DFT results

transition-state theory on HSE06-D3(BJ)//r2SCAN+rVV10 predicts that the reaction Si-H* + BuSH → Si-SBu* + H2 (BuSH = butanethiol) on α-cristobalite SiO2(101) with 4.9 Si-H per nm² (1.63 nm² cell, gas at 10 Pa) (remark: not checked against measurements) has a log10 of the rate constant of desorption of the gaseous product in s⁻¹ (250 °C) of 11.1. transition-state theory on r2SCAN+rVV10 gives the reaction C3H9OSi* + H2 → C3H10OSi + H* at a full inhibitor layer of hexamethyldisilazane (bound by SiMe3(NHSiMe3) + H* → SiC3H9* + SiC3H11N; 2.7 per nm²) on amorphous Al2O3 with 7.2 OH per 100 Å² of surface (10 Pa gas pressure, 1.11 nm² cell) (remark: this method missed its lab check on layers' densities and losses; one patch of a glass that a learned potential made; the slab has a lower form) a log10 of the rate constant of desorption of the gaseous product in s⁻¹ (250 °C) of 7.3 and a log10 of the reaction probability per collision (250 °C) of -19.4.